Simulation summary

zirconium at the coincidence-lattice interface between the (111) face of Cu and the (0001) face of Ti, 0.66 nm² of interface per solute atom, supercell with 4:3 surface cells, rotation angle 30°, in-plane strains in Ti of -0.6% and -0.6% / r2SCAN (remark: not checked against measurements; an idealized interface, with no sites tried inside the Ti; the conductor would break within itself first) / FS segregation energy on the Ti side of the fracture (reference: substitutional solute in bulk Cu, negative = bound): 0.35 eV
Zr at the Cu(111)/Ta-terminated rock-salt TaN(111) coincidence interface, one solute atom per 0.72 nm², with TaN strained -2.3% and -2.3% to fit a 13:9 surface-cell match at 13.9° rotation / r2SCAN (remark: not checked against measurements; an idealized interface, with no sites tried inside the TaN; the partner has distorted; the conductor would break within itself first) / surface segregation energy E_seg^surf relative to substitution in bulk Cu, solute on the Cu fracture surface (negative if bound): -0.37 eV